Computed values

the reaction Ru(cymene)(tmm)* → Ru(CH2C(CH)CH2)(cymene)* + H* on Ru(0001) precovered with 1.9 tmm per nm² (1.59 nm² cell, cymene: p-cymene, tmm: trimethylenemethane) was studied in optB88-vdW//rev-vdW-DF2 (remark: the same calculation in rev-vdW-DF2 missed its lab check on clean surfaces' barriers; the barrier may be too low, as DFT didn't follow the whole path; the clean surface's value is doubtful; it binds differently on the clean surface), where its ΔΔE_TS (covered − clean, each vs. gas phase) equals 0.58 eV. Within r2SCAN+rVV10//rev-vdW-DF2, the reaction chd* → cyclo[CH2CHCHCHCHCH]* + H* on Rh(111) precovered with 1.9 (MeCp) per nm² (1.57 nm² cell, chd: 1,3-cyclohexadiene) (remark: the same calculation in rev-vdW-DF2 missed its lab check on clean surfaces' barriers; the saddle is mainly another motion than the bond's breaking; the slab's lower magnetic state isn't used; the clean surface's cell may differ in width; the clean surface's value is doubtful) is found to have a ΔΔE_TS (covered − clean, each vs. gas phase) of 0.38 eV.